Calculated properties

Within PBEsol, Cr at a substitutional site in Cu (remark: this method missed its lab check) is found to have a relaxation volume of 2.8 Å³, a strain derivative of the formation energy under tensile biaxial strain in the (111) plane of -38 meV/% and a formation energy change per unit tensile strain under [100] uniaxial stress of -5 meV/%.
Within LAK on r2SCAN geometries, an O atom (bonded to 3 In; to 4 In without the defect; 3.55 Å from the defect) at interstitial H (charge -1; as a hydroxyl; nearest metals In at 2.6 Å, In at 2.7 Å, In at 2.8 Å, In at 2.9 Å and In at 3.1 Å) in amorphous In-Ga oxide (In:Ga = 3:1) (remark: such values missed their lab check; a learned potential made the glass; it may ionize in a larger cell; metals trap two of the electrons, and in HSE06 such forms are almost never as stable as charge +1) is found to have an electric quadrupole coupling constant C_Q of the O-17 nucleus of 4.35 MHz.
An O atom (bonded to 2 In and 1 Ga; to 2 In and 2 Ga without the defect; 3.84 Å from the defect) at an O vacancy holding two H (charge +2; as one H on metal and a hydroxyl; the missing O was bonded to 1 In and 2 Ga; nearest metals Ga at 1.8 Å, In at 2.1 Å, Ga at 2.2 Å, In at 3.3 Å and Ga at 3.6 Å) in amorphous indium gallium oxide with an atomic In:Ga ratio of 1:2 was studied in r2SCAN (remark: not checked against measurements; a learned potential made the glass; the structure isn't a minimum in HSE06; without the cell's charged background, about 0.2 eV higher per unit of positive charge; with the core hole its sign may differ), where its initial-state ΔBE(O 1s) vs. the O mean in the defect-free film equals -0.33 eV and its initial-state O 1s core-level shift (CLS) from the same atom's binding energy in the pristine structure equals -0.31 eV.
Within r2SCAN+rVV10, the reaction SiHCl3(g) → SiHCl2* + Cl* (dissociative adsorption; SiHCl2 goes to the Ge atom and Cl to the Si atom) at two neighbouring rebonded atoms at a step's foot (bare Si and bare Ge) on otherwise H-covered Si(001)-2×1 with rebonded SB steps (4.73 nm² cell) is found to have a product-state bond length of the newly formed Si–Ge bond of 2.38 Å and a product-state bond length of the newly formed Cl–Si bond of 2.08 Å.
A surface Mo atom (bonded to O and 10 Mo, and to 2 C of the adsorbate; 0.9 Å below the adsorbate-free surface's top heavy atom) beside intact adsorbed RuCpEt(CO)2 on p(2×1)-O/Mo(110) (0.5 ML, threefold hollow) (θ = 0.89 nm⁻²) was studied in RPBE ΔSCF on r2SCAN+rVV10 geometries (remark: its lab check passed, but had no case like this), where its Mo 3d5/2 core-level binding energy (CLBE, Fermi-level reference, aligned to one measured peak) equals 228.24 eV and its ΔE<sub>B</sub>(Mo 3d5/2) relative to the substrate line equals 0.35 eV.
An In atom (bonded to 5 O at 2.05 to 2.25 Å) in a-InGaZnO (In:Ga:Zn = 1:3:6) (defect-free, melt-quenched sample 2) was studied in r2SCAN with semicore states (remark: such values missed their lab check, which had only other elements; a learned potential made the glass; the sign means little, as η is near 1), where its QCC C_Q for In-115 equals 197 MHz.
acetic acid adsorbed on α-cristobalite SiO2(101) with 4.9 single silanols per nm² (molecularly adsorbed at 0.61 per nm²) was studied in RPBE-D3//r2SCAN+rVV10 (remark: the same calculation in r2SCAN+rVV10 missed its lab check), where its binding energy to the surface (negative if bound) equals -0.72 eV.
A Cl atom (bonded to Ti; one of 4 alike) of intact adsorbed TiCl4 on TiN(111) with a complete O monolayer at the would-be N positions and 1/3 ML of H bound to O (θ = 1.08 nm⁻²) was studied in r2SCAN ΔSCF on r2SCAN+rVV10 geometries (remark: not checked against measurements; an idealized termination), where its Cl 2p3/2 binding energy shift relative to Cl bonded to Ti in gas-phase TiCl<sub>4</sub> (work function of the adsorbate-free surface added) equals -4.63 eV, its initial-state contribution to the chlorine 2p3/2 chemical shift from chlorine bonded to titanium in TiCl<sub>4</sub> vapour, corrected by adding the adsorbate-free substrate's work function equals -2.54 eV and its final-state effect on the Cl 2p3/2 core-electron binding energy shift from Cl bonded to Ti in gaseous TiCl<sub>4</sub>, with energy scales aligned by adding the adsorbate-free surface's work function equals -2.09 eV.
The etch step (*Si)2SiBr2 + Br2(g) → (*Si)SiBr3 + *SiBr (Br2 breaking the Si-Si back bond; once the site has reacted with 1 HBr) on Si(111), with one H on each top Si atom (1.15 nm² cell) was studied in HSE06-D3(BJ)//r2SCAN+rVV10 (remark: not checked against measurements), where its E<sub>ads</sub> before reaction (negative = bound) equals -0.41 eV and its minimum ΔE<sub>rxn</sub> over the sites sampled (separated reactants → product) equals -1.03 eV.
Within scalar-relativistic r2SCAN, an isolated neutral Nb–Hg atom pair (unrestricted formalism, lowest electronic state obtained) (remark: spin-contaminated, so the true ground state's may differ) is found to have a twice the total spin projection (2S_z) at 0.4 Å of 1.
Within r2SCAN+rVV10, a 5-layer stack of WSe2 in AbA BcB CbC BcB CaC stacking (site letters run upward through the stack, cations lowercase and anions uppercase) (remark: not checked against measurements) is found to have an E<sub>VBM</sub>(Γ) − E<sub>vac</sub> (top side) of -5.116 eV, a projected weight of the highest-energy valence band state on layer 1 from the bottom of 4 %, a projected weight of the highest-energy valence band state on layer 2 from the bottom of 22 %, a projected weight of the highest-energy valence band state on layer 3 from the bottom of 37 %, a projected weight of the highest-energy valence band state on layer 4 from the bottom of 29 % and a projected weight of the highest-energy valence band state on layer 5 from the bottom of 8 %.
Within PBEsol, Cl segregant at the Ti-terminated Ir(111)/TiN(111) coincidence interface (1 solute per 1.02 nm², 16:13 surface unit cell match, twist angle 13.9°, TiN strain 0.8% and 0.8%) (remark: not checked against measurements; an idealized interface, with no sites tried inside the TiN) is found to have a minimum segregation energy over all sites, relative to a substitutional site in bulk Ir (negative if bound) of -1.62 eV.
Within PBEsol with a finer k-mesh on r2SCAN+rVV10 geometries, the Ir(111)/w-AlN(0001)/Ir(111) capacitor in short circuit (8 cation layers thick, fcc Ir strained to match the film, abrupt interfaces, single domain) (remark: the same calculation in r2SCAN+rVV10 missed its lab check; includes any change in the interface's bonding) is found to have a Δφ<sub>Bn</sub> on switching P from pointing toward the electrode to pointing away from it of -0.21 eV.
MoO2Cl2 adsorbed on a full inhibitor layer of methanesulfonic acid (bound by MeSO3H + NH2* → CH3SO3* + NH3; 3.4 per nm²) on NH<sub>2</sub>/NH-terminated amorphous Si<sub>3</sub>N<sub>4</sub> (4.3 NH<sub>2</sub>/nm², 4.3 NH/nm²) (A = 1.16 nm² per cell) was studied in transition-state theory on optB88-vdW//r2SCAN+rVV10 (remark: not checked against measurements; one patch of a glass that a learned potential made; the slab has a lower form; with estimated vibrations), where its Arrhenius E<sub>des</sub> for intact molecular desorption at 400 °C equals 0.81 eV, its log10 of the rate coefficient for molecular desorption in s⁻¹ at 250 °C equals 10.0, its log10 of the rate coefficient for molecular desorption in s⁻¹ at 400 °C equals 11.7 and its log10 of the rate coefficient for molecular desorption in s⁻¹ at 550 °C equals 12.8.
Within PBE0-D3(BJ)/SMD//B3LYP-D4 with no outer waters, the aqueous equilibrium [Ga(H2O)6]³⁺ + C6H4N3⁻ ⇌ [Ga(C6H5N3)(OH)(H2O)4]²⁺ + H2O (ligand, in any protonation state: benzotriazole) (remark: the same calculation in ωB97M-V/SMD missed its lab check; the method's mean absolute error on like measurements is 8.8 log units) is found to have a base-10 logarithm of the binding constant K at 25 °C of 16.8.
Within rev-vdW-DF2, the ligand dissociation step Al(N(CH<sub>3</sub>)<sub>2</sub>)2L* → Al(N(CH<sub>3</sub>)<sub>2</sub>)L* + N(CH<sub>3</sub>)<sub>2</sub>* (L = N,N'-dimethylacetamidinate) on Al/Co-terminated CoAl(110) (Me-amd: N,N'-dimethylacetamidinate) (remark: this method missed its lab check; the program warned about an electronic state; a lower path, on which other bonds change too, may exist) is found to have a reaction barrier measured from the adsorbed reactant of 0.64 eV and a transition-state energy relative to the gas-phase reactant of -1.57 eV.
The reaction Hf-O + NH3 → Hf-NH2 + H-O of one molecule with one Hf-O bond in HfO<sub>2</sub> in the amorphous state (one site selected for a low-lying transition state and product, d(Hf–O) = 1.92 Å, ∠Hf–O–Hf = 113°, attacked Hf with 7 O neighbors, leaving O with 2 Hf) was studied in r2SCAN+rVV10 (remark: barely checked against measurements; a learned potential made the glass; other bonds change too; probably about 0.2 eV too low, to judge by coupled cluster on molecules; the search is unsure in glasses with a metal; the attacked bond doesn't fully break), where its reaction barrier measured from the free molecule and the empty glass equals 0.02 eV.
An O atom (bonded to 1 C at 1.39 Å and 1 Si at 1.64 Å with an angle of 104°; bonded to the added C; 2.0 Å into the amorphous SiO2 from the interface at the C face (000-1) of 4H-SiC) at interstitial C (charge -1; spin moment 1 μB; 1.8 Å into the amorphous SiO2 from the interface at the C face (000-1) of 4H-SiC) in a stack of SiO2 on the polar faces of 4H-SiC was studied in HSE06 (remark: one small model of the interface), where its ground-state O partial charge from intrinsic atomic orbitals equals -0.59 e.
the NH<sub>3</sub>-assisted hydrolysis of the Si–F bond in Si(OH)<sub>3</sub>-F in aqueous solution (with 3 extra explicit water molecules and 1 M etchant, via an associative route) was studied in DLPNO-CCSD(T)/CBS//B3LYP-D4 plus ωB97M-V/SMD solvation (remark: this method missed its lab check), where its Gibbs free energy barrier at 25 °C (largest rise from the reactants or any preceding minimum) equals 43.3 kJ/mol and its common logarithm of the transition-state theory (TST) rate per bond per second in 1 molar etchant at 25 °C equals 5.2.
Within r2SCAN+rVV10//rev-vdW-DF2, the splitting of adsorbed HfI<sub>2</sub> into adsorbed HfI and one iodine adatom on the silicon-terminated (210) face of HfSi (axis lengths b < c < a) (remark: the same calculation in rev-vdW-DF2 missed its lab check; the top lies below the separated reactants or products) is found to have a reaction barrier measured from the adsorbed reactant of 1.07 eV.
Within r2SCAN, interstitial oxygen at the (114)/[1-10] symmetric tilt boundary in WSi<sub>2</sub> (C11b structure) (most energetically favourable interstice, solute density of one atom per 0.82 nm²) (remark: not checked against measurements) is found to have a segregation energy relative to an interstitial site in bulk WSi<sub>2</sub> (negative = favourable) of -2.96 eV.
Within ωB97M-V/SMD//B3LYP-D4, the aqueous cleavage of the Si-O bond of Si((CH2)3NH2)(OH)2-OSiH3 (a cluster model of a low-k film or a silane's monolayer) by HF (with 3 extra explicit water molecules and 1 M etchant, via an associative route) (remark: this method missed its lab check) is found to have a Gibbs free energy barrier at 25 °C (largest rise from the reactants or any preceding minimum) of 53.7 kJ/mol, a common logarithm of the transition-state theory (TST) rate per bond per second in 1 molar etchant at 25 °C of 3.4 and a log k<sub>2</sub> (Eyring, per bond, k<sub>2</sub> in M⁻¹ s⁻¹, 25 °C, infinite dilution) of 7.9.
Within HSE06 ΔSCF on r2SCAN+rVV10 geometries, a surface Zn atom (bonded to 3 O, and to N of the adsorbate; 1.5 Å below the adsorbate-free surface's top heavy atom) beside intact adsorbed trisilylamine on bare amorphous InGaZnO4 (coverage 0.86 per nm²) (remark: its lab check passed, but had no case like this; one small patch, and a learned potential made the glass; its calibration, in a metal, may not carry over; at best metastable, as a reacted form is lower) is found to have a BE(Zn 2p3/2) relative to E<sub>vac</sub> of the surface prior to adsorption (single-line experimental calibration) of 1027.56 eV.
individual Sb atom on a free-standing 1H-WSe<sub>2</sub> monolayer in which O occupies one Se site of the upper Se plane (at the saddle point for penetration through the sheet) was studied in r2SCAN+rVV10, where its signed height from the midplane of the layer, positive above equals -1.33 Å, its net atomic charge of Sb from Bader analysis equals 0.44 e, its Hirshfeld moment on Sb equals 0.25 Bohr magnetons, its spin moment of the whole cell (N↑ − N↓) equals 1 Bohr magnetons, its distance of closest approach between Sb and Se atoms equals 2.49 Å and its distance of closest approach between Sb and W atoms equals 2.62 Å.
Within LAK on r2SCAN geometries, an O atom (neighbours Ga at 1.82 Å (which has 3 O), Ga at 1.85 Å (4 O), Zn at 2.10 Å (5 O); 3.15 Å from the defect) at an O vacancy (charge +1; the missing O was bonded to 3 Ga; nearest metals Ga at 1.7 Å, Ga at 1.9 Å, Ga at 2.6 Å, Zn at 3.4 Å and Ga at 3.4 Å) in a-InGaZnO (In:Ga:Zn = 1:4:1) (remark: not checked against measurements; a learned potential made the glass; this form is never the stable one in HSE06) is found to have a ¹⁷O isotropic hyperfine coupling constant of -20.6 MHz, a smallest-magnitude principal value of the ¹⁷O hyperfine tensor of -7.0 MHz, a principal value of A(¹⁷O) with the second-largest magnitude of -7.3 MHz and a largest-magnitude ¹⁷O A-tensor principal component of -47.4 MHz.
the gas-phase dissociative electron attachment e⁻ + BCl2(NEtMe) → BCl(NEtMe) + Cl⁻ was studied in PBE0-D3(BJ)//ωB97X-D3(BJ) (remark: not checked against measurements), where its thermochemical onset at 0 K equals 1.55 eV.
W on Zr's site in free-standing monolayer 1T-ZrSe2 was studied in HSE06, where its highest thermodynamically stable charge state equals 1 e and its minimum stable defect charge q<sub>min</sub> equals -1 e.
Within HSE06 on r2SCAN+rVV10 geometries, (Sc, Ta):ZrO<sub>2</sub>, antipolar orthorhombic Pbca, Sc/(all cations) = 12.5%, Ta/(all cations) = 12.5% (σ = 0, single SQS configuration, Zr<sub>24</sub>Sc<sub>4</sub>Ta<sub>4</sub>O<sub>64</sub>) (remark: not checked against measurements) is found to have a computed band gap E<sub>g</sub> (counting any defect levels) of 5.10 eV.
The Ga vacancy in GaP (lowest formation energy configuration for each q) was studied in DD-r2SCAN (remark: not checked against measurements), where its elastic dipole P at charge -3, Fermi level at the valence band maximum, with P<sub>ij</sub> = P δ<sub>ij</sub> (positive for expansion of the host) equals -6.2 eV.
Within ωB97M-V//ωB97X-D3(BJ), gaseous WOF3(OMe2) (name: (dimethyl ether)trifluorooxotungsten) (remark: not checked against measurements) is found to have an adiabatic IP of 7.47 eV.
Within r2SCAN, the Σ9 (552)/(-1-12)[1-10] asymmetric tilt grain boundary in bcc W is found to have a shortest W-W contact of 2.46 Å.
Within PBE0-D3(BJ)//ωB97X-D3(BJ), the gas-phase ion-pair formation e⁻ + Ga(OiPr) → Ga⁺ + OiPr⁻ + e⁻ (remark: not checked against measurements) is found to have a thermochemical onset at 0 K of 8.39 eV.